Q: What does GGA-PBEsol give for ZrSiC$_{2}$ (space group P3m1) (under 5 GPa) (remark: without LO-TO splitting)?
A: The highest zone-center phonon frequency is 790 cm-1.

Task: estimate the PET-OMAD-S (machine-learned potential) result for yttrium diboride (space group I4/mmm) (remark: without LO-TO splitting).
Answer: highest zone-center phonon frequency 1113 cm-1

Q: What does GGA-PBEsol give for Y4ZrCu (space group P4/mmm) (remark: without LO-TO splitting)?
A: The highest zone-center phonon frequency is 147 cm-1.

Task: estimate the r²SCAN result for PbZn3TeSSe2 (space group Cm, monoclinic) (remark: without LO-TO splitting).
Answer: highest zone-center phonon frequency 274 cm-1

Q: What does r²SCAN give for AgGaSiSe$_{4}$ (space group I-4) (in the AgInSiSe$_{4}$ lattice) (remark: without LO-TO splitting)?
A: The highest zone-center phonon frequency is 396 cm-1.

Task: estimate the GGA-PBEsol result for MgZnPbSnS4 (space group P2/m) (remark: without LO-TO splitting).
Answer: highest zone-center phonon frequency 260 cm-1

Task: estimate the PET-OMat-S (machine-learned potential) result for MgMnC$_{2}$O$_{6}$ (space group R-3) ((10-10)-plane biaxial strain: -1.5%, cell clamped out of plane) (remark: without LO-TO splitting).
Answer: highest zone-center phonon frequency 1422 cm-1

Task: estimate the GGA-PBEsol result for AuIn$_{2}$ (space group Fm-3m) (uniaxial strain ε = +1.6% along [111]) (remark: without LO-TO splitting).
Answer: highest zone-center phonon frequency 120 cm-1

Task: estimate the GGA-PBEsol result for Rh$_{2}$CdHg$_{3}$ (space group Cmmm) (uniaxial strain ε = -3% along [010]) (remark: without LO-TO splitting).
Answer: highest zone-center phonon frequency 169 cm-1

Task: estimate the r²SCAN result for CuAl$_{2}$PS$_{2}$ (space group I-4m2) (remark: without LO-TO splitting).
Answer: highest zone-center phonon frequency 470 cm-1

Task: estimate the r²SCAN result for Ca$_{2}$AsSb$_{2}$ (space group Immm) (remark: without LO-TO splitting).
Answer: highest zone-center phonon frequency 216 cm-1

Task: estimate the r2SCAN+D3(BJ) result for GeSnS$_{3}$Te (space group P3m1) (biaxially strained by -0.5% in the (0001) plane) (remark: without LO-TO splitting).
Answer: highest zone-center phonon frequency 357 cm-1